Calculated properties

Crystal & Theory & Remark & Result \\
\hline
cobalt atom replacing molybdenum in a free-standing 2H-MoS2 monolayer & r²SCAN+rVV10 & such values missed their lab check & ε(0/-) − Ev 1.26 eV; Ec − ε(0/-) 0.50 eV; absolute (0/-1) transition level (vacuum level = 0) -4.90 eV; ε(-/2-) − Ev 2.12 eV; Ec − ε(-/2-) -0.35 eV; absolute (-1/-2) transition level (vacuum level = 0) -4.04 eV \\
O interstitial impurity inside a free-standing trigonal-prismatic (2H) MoSe2 monolayer & dielectric-dependent range-separated hybrid r²SCAN & the defect holds the carrier little better than the perfect sheet does; such values missed their lab check & ε(0/-) − Ev 2.33 eV; Ec − ε(0/-) 0.10 eV; absolute (0/-1) transition level (vacuum level = 0) -3.65 eV \\